Calculated properties

We ran B2GP-PLYP-D3(BJ)//ωB97X-D3(BJ) on the gas-phase ion-pair formation e⁻ + Cr(CO)4(PH3) → Cr(CO)4⁻ + PH3⁺ + e⁻ (remark: not checked against measurements; spin-contaminated) and found that its thermochemical threshold energy at 0 K is 9.62 eV.
When a carbon atom occupying a phosphorus lattice site paired with an oxygen atom occupying a phosphorus lattice site (C_P–O_P) in indium monophosphide (InP) (charge 0, Cs symmetry, local vibrational mode: the 3rd highest of 6, mainly a stretch of In-C) is calculated with r2SCAN (remark: the structure may be metastable in r2SCAN), the harmonic wavenumber is 481 cm-1, the harmonic wavenumber (64-site cell, one k-point) is 477 cm-1 and the harmonic wavenumber (¹³C in place of ¹²C at the defect's C) is 464 cm-1.